Relaxed structures from a DFT study of Sc on Si's site next to Si on C's site in SiC (P63mc); 4H polytype

They can include metastable forms, forms that only their symmetry keeps from distorting, and reference structures, such as a clean host or a free molecule. Many lattices were held, and may come from another functional. Learned potentials proposed many of the starting structures, and made any amorphous part.

A supercell with the defect (47 C, 1 Sc and 48 Si atoms, charge +4, net moment 1 μB), relaxed in r2SCAN:
96
Lattice="9.2337 5.3311 0 -9.2337 5.3311 0 0 5.3311 10.0772" pbc="T T T"
Si -3.084 5.334 0.002
Sc 6.746 4.992 1.046
C -1.581 2.584 1.879
C 1.528 2.666 1.883
C -3.087 5.341 1.893
C -0.024 5.301 1.886
C -6.141 5.362 1.881
C 3.046 5.354 1.881
C -1.546 8.022 1.872
C 1.526 8.003 1.877
C 4.578 8.01 1.888
C -4.563 8.076 1.874
C -0.024 10.655 1.86
Si 0 1.773 2.532
Si -1.572 4.427 2.526
Si 1.521 4.434 2.52
Si -4.623 4.463 2.526
Si -6.158 7.145 2.519
Si -3.079 7.113 2.539
Si 0.022 7.072 2.513
Si 3.047 7.121 2.524
Si 1.578 9.772 2.51
Si 4.518 4.505 2.609
Si 6.058 7.157 2.611
Si -1.147 9.556 2.838
C -1.547 4.432 4.425
C 1.547 4.438 4.403
C -6.146 7.118 4.399
C -3.074 7.111 4.437
C -0.004 7.103 4.404
C 3.064 7.109 4.408
C -4.623 9.792 4.444
C 1.534 9.776 4.398
C 4.616 9.772 4.427
C 0.008 12.427 4.412
C 6.144 7.106 4.451
C -1.499 9.757 4.562
Si -3.085 5.326 5.017
Si 0.015 5.319 5.007
Si -7.686 8.001 5.03
Si -4.623 8.011 5.025
Si 1.536 7.999 5.035
Si 4.587 7.991 5.037
Si 7.71 7.982 5.023
Si 3.068 10.669 5.007
Si 3.06 5.346 5.052
Si -1.529 7.957 5.087
Si -3.086 10.667 5.068
Si 0.049 10.685 5.104
C 0.036 5.318 6.892
C -4.628 8.039 6.901
C -1.532 8.009 6.943
C 1.535 8.001 6.92
C 4.59 7.977 6.911
C -6.158 10.669 6.929
C -3.077 10.658 6.939
C 3.035 10.656 6.89
C -1.511 13.299 6.9
C 1.546 13.325 6.917
C 0.012 10.665 6.961
C 6.147 10.663 7.009
Si 1.561 6.232 7.545
Si -1.405 6.273 7.475
Si 6.16 8.735 7.457
Si 3.064 8.887 7.55
Si 4.454 11.644 7.458
Si 0.018 14.206 7.527
Si -6.173 8.909 7.555
Si -3.084 8.892 7.565
Si 0.017 8.894 7.57
Si -4.624 11.536 7.561
Si -1.533 11.527 7.559
Si 1.524 11.563 7.571
Si 6.091 10.692 8.901
C -1.528 6.202 9.385
C 1.551 6.227 9.443
C -6.15 8.891 9.449
C 3.075 8.89 9.443
C 6.172 8.878 9.376
C 4.582 11.569 9.397
C 0.02 14.204 9.422
C -3.082 8.884 9.454
C -0.008 8.871 9.458
C -1.539 11.537 9.453
C 1.541 11.546 9.459
C -4.61 11.566 9.455
Si -9.173 10.633 10.013
Si -1.486 13.29 10.014
Si -4.615 8.013 10.071
Si -1.555 8.001 10.058
Si 1.536 7.998 10.074
Si 4.604 8.009 10.052
Si 0.003 10.646 10.074
Si 3.066 10.65 10.07
Si -6.141 10.668 10.068
Si 1.56 13.318 10.066

A supercell with the defect (47 C, 1 Sc and 48 Si atoms, charge +4, net moment 1 μB), relaxed in HSE06:
96
Lattice="9.2337 5.3311 0 -9.2337 5.3311 0 0 5.3311 10.0772" pbc="T T T"
Si -3.084 5.334 0.002
Sc 6.757 4.985 1.045
C -1.584 2.58 1.879
C 1.528 2.665 1.882
C -3.087 5.341 1.894
C -0.026 5.3 1.886
C -6.14 5.364 1.88
C 3.047 5.355 1.881
C -1.546 8.026 1.871
C 1.525 8.004 1.877
C 4.578 8.009 1.888
C -4.561 8.082 1.874
C -0.027 10.653 1.859
Si -0.001 1.772 2.531
Si -1.573 4.425 2.526
Si 1.521 4.434 2.519
Si -4.624 4.463 2.526
Si -6.155 7.147 2.517
Si -3.078 7.114 2.539
Si 0.021 7.071 2.511
Si 3.046 7.122 2.523
Si 1.579 9.773 2.507
Si 4.516 4.507 2.612
Si 6.055 7.157 2.614
Si -1.139 9.551 2.844
C -1.547 4.432 4.426
C 1.547 4.438 4.402
C -6.146 7.118 4.398
C -3.074 7.112 4.438
C -0.005 7.104 4.402
C 3.064 7.109 4.408
C -4.623 9.793 4.446
C 1.532 9.776 4.396
C 4.615 9.772 4.427
C 0.007 12.426 4.412
C 6.144 7.106 4.453
C -1.499 9.757 4.565
Si -3.085 5.326 5.019
Si 0.015 5.319 5.005
Si -7.685 8.001 5.029
Si -4.624 8.011 5.025
Si 1.535 8 5.033
Si 4.586 7.992 5.037
Si 7.71 7.982 5.023
Si 3.067 10.669 5.005
Si 3.06 5.346 5.052
Si -1.53 7.957 5.089
Si -3.087 10.667 5.069
Si 0.049 10.686 5.105
C 0.037 5.318 6.891
C -4.628 8.039 6.9
C -1.532 8.01 6.944
C 1.535 8.001 6.919
C 4.589 7.977 6.911
C -6.157 10.669 6.929
C -3.077 10.658 6.941
C 3.034 10.655 6.889
C -1.51 13.298 6.9
C 1.547 13.325 6.916
C 0.012 10.665 6.962
C 6.146 10.663 7.011
Si 1.561 6.232 7.544
Si -1.404 6.273 7.474
Si 6.16 8.735 7.456
Si 3.064 8.887 7.549
Si 4.453 11.644 7.456
Si 0.019 14.206 7.526
Si -6.173 8.909 7.555
Si -3.084 8.891 7.565
Si 0.017 8.894 7.57
Si -4.624 11.536 7.562
Si -1.533 11.527 7.559
Si 1.525 11.564 7.571
Si 6.092 10.691 8.902
C -1.529 6.199 9.384
C 1.551 6.228 9.442
C -6.149 8.891 9.449
C 3.076 8.891 9.443
C 6.174 8.881 9.375
C 4.584 11.568 9.395
C 0.021 14.204 9.421
C -3.082 8.884 9.454
C -0.008 8.87 9.459
C -1.539 11.536 9.453
C 1.542 11.546 9.459
C -4.609 11.567 9.455
Si -9.172 10.633 10.01
Si -1.485 13.29 10.012
Si -4.615 8.012 10.07
Si -1.555 7.999 10.058
Si 1.536 7.998 10.074
Si 4.605 8.01 10.052
Si 0.003 10.646 10.074
Si -6.141 10.669 10.068
Si 3.067 10.65 10.069
Si 1.56 13.318 10.066

A supercell with the defect (47 C, 1 Sc and 48 Si atoms, charge +4, net moment 1 μB), relaxed in PBEsol:
96
Lattice="9.2337 5.3311 0 -9.2337 5.3311 0 0 5.3311 10.0772" pbc="T T T"
Si -3.085 5.333 0.003
Sc 6.785 4.973 1.05
C -1.583 2.58 1.88
C 1.529 2.665 1.882
C -3.087 5.34 1.894
C -0.026 5.298 1.886
C -6.138 5.364 1.88
C 3.048 5.355 1.88
C -1.549 8.026 1.867
C 1.523 8.005 1.875
C 4.578 8.007 1.888
C -4.56 8.081 1.874
C -0.028 10.656 1.853
Si 0 1.772 2.53
Si -1.574 4.421 2.527
Si 1.523 4.434 2.519
Si -4.622 4.46 2.527
Si -6.152 7.149 2.517
Si -3.078 7.113 2.539
Si 0.018 7.073 2.51
Si 3.045 7.122 2.523
Si 1.575 9.775 2.505
Si 4.533 4.514 2.601
Si 6.057 7.139 2.605
Si -1.115 9.538 2.857
C -1.547 4.431 4.425
C 1.548 4.437 4.401
C -6.145 7.118 4.397
C -3.073 7.111 4.437
C -0.006 7.105 4.401
C 3.063 7.11 4.407
C -4.62 9.795 4.442
C 1.531 9.776 4.394
C 4.616 9.771 4.426
C 0.009 12.426 4.41
C 6.144 7.104 4.45
C -1.501 9.759 4.577
Si -3.085 5.326 5.022
Si 0.014 5.319 5.004
Si 3.062 5.347 5.05
Si -7.684 8 5.028
Si -4.622 8.013 5.022
Si 1.534 8 5.032
Si 4.586 7.991 5.034
Si 7.709 7.98 5.021
Si 3.067 10.669 5.003
Si -1.53 7.956 5.092
Si -3.088 10.668 5.072
Si 0.051 10.688 5.109
C 0.037 5.317 6.889
C -4.627 8.043 6.898
C -1.534 8.011 6.948
C 1.533 8.002 6.918
C 4.587 7.976 6.911
C -6.157 10.67 6.928
C -3.079 10.659 6.943
C 3.031 10.653 6.887
C -1.509 13.297 6.899
C 1.548 13.325 6.915
C 0.011 10.666 6.966
C 6.144 10.664 7.009
Si 1.559 6.233 7.542
Si -1.408 6.27 7.474
Si 6.159 8.738 7.455
Si 3.063 8.887 7.549
Si 4.454 11.644 7.452
Si 0.018 14.205 7.525
Si -6.173 8.91 7.554
Si -3.085 8.892 7.568
Si 0.016 8.894 7.571
Si -4.625 11.537 7.562
Si -1.535 11.528 7.56
Si 1.525 11.565 7.572
Si 6.087 10.694 8.916
C -1.528 6.199 9.39
C 1.552 6.23 9.44
C -6.15 8.892 9.448
C 3.076 8.891 9.442
C 6.174 8.88 9.38
C 4.575 11.573 9.396
C 0.021 14.203 9.419
C -3.083 8.883 9.456
C -0.008 8.87 9.459
C -1.541 11.534 9.454
C 1.54 11.546 9.46
C -4.609 11.567 9.455
Si -9.172 10.633 10.008
Si -1.486 13.29 10.012
Si -4.617 8.013 10.072
Si -1.554 7.998 10.06
Si 1.537 7.999 10.074
Si 4.607 8.01 10.053
Si 0.002 10.645 10.074
Si -6.141 10.669 10.067
Si 3.066 10.651 10.071
Si 1.56 13.318 10.065

A supercell with the defect (47 C, 1 Sc and 48 Si atoms, charge +4, net moment 1 μB), relaxed in RPBE:
96
Lattice="9.2337 5.3311 0 -9.2337 5.3311 0 0 5.3311 10.0772" pbc="T T T"
Si -3.084 5.333 0.003
Sc 6.766 4.982 1.059
C -1.586 2.576 1.88
C 1.529 2.665 1.882
C -3.087 5.34 1.894
C -0.026 5.296 1.886
C -6.137 5.365 1.88
C 3.047 5.356 1.88
C -1.548 8.022 1.867
C 1.524 8.005 1.875
C 4.577 8.007 1.887
C -4.558 8.085 1.874
C -0.024 10.657 1.853
Si 0 1.772 2.53
Si -1.575 4.42 2.526
Si 1.523 4.434 2.519
Si -4.622 4.46 2.527
Si -3.078 7.114 2.539
Si 0.019 7.071 2.51
Si 3.045 7.122 2.523
Si -6.152 7.151 2.517
Si 1.577 9.775 2.506
Si 4.532 4.52 2.606
Si 6.051 7.136 2.61
Si -1.112 9.537 2.854
C -1.547 4.431 4.425
C 1.548 4.438 4.401
C -6.145 7.119 4.397
C -3.073 7.112 4.436
C -0.006 7.105 4.401
C 3.062 7.11 4.407
C -4.621 9.795 4.445
C 1.531 9.776 4.395
C 4.616 9.771 4.426
C 0.009 12.426 4.41
C 6.144 7.104 4.453
C -1.503 9.76 4.573
Si -3.085 5.326 5.02
Si 0.014 5.319 5.003
Si -7.685 8.001 5.028
Si -4.622 8.012 5.023
Si 1.534 8 5.033
Si 4.586 7.991 5.035
Si 7.71 7.981 5.021
Si 3.067 10.67 5.003
Si 3.061 5.347 5.051
Si -1.53 7.956 5.09
Si -3.088 10.668 5.071
Si 0.05 10.688 5.107
C 0.037 5.316 6.889
C -4.627 8.042 6.899
C -1.534 8.012 6.947
C 1.534 8.002 6.918
C 4.587 7.977 6.911
C -6.157 10.67 6.929
C -3.078 10.659 6.943
C 3.032 10.653 6.887
C -1.508 13.298 6.899
C 1.548 13.325 6.915
C 0.012 10.665 6.965
C 6.145 10.664 7.005
Si 1.559 6.233 7.543
Si -1.407 6.27 7.472
Si 6.16 8.737 7.454
Si 3.063 8.887 7.549
Si 4.454 11.644 7.454
Si 0.019 14.205 7.525
Si -6.173 8.909 7.555
Si -3.085 8.892 7.568
Si 0.016 8.894 7.571
Si -4.625 11.537 7.563
Si -1.535 11.528 7.56
Si 1.526 11.565 7.572
Si 6.09 10.692 8.912
C -1.527 6.201 9.388
C 1.552 6.229 9.44
C -6.15 8.892 9.448
C 3.076 8.891 9.442
C 6.173 8.877 9.378
C 4.578 11.571 9.399
C 0.021 14.203 9.419
C -3.083 8.884 9.456
C -0.008 8.87 9.459
C -1.54 11.534 9.453
C 1.54 11.546 9.46
C -4.609 11.567 9.456
Si -9.172 10.633 10.008
Si -1.486 13.29 10.011
Si -4.616 8.012 10.072
Si -1.555 7.998 10.059
Si 1.537 7.999 10.073
Si 4.606 8.01 10.053
Si 0.003 10.645 10.074
Si -6.141 10.669 10.067
Si 3.066 10.65 10.07
Si 1.56 13.318 10.065
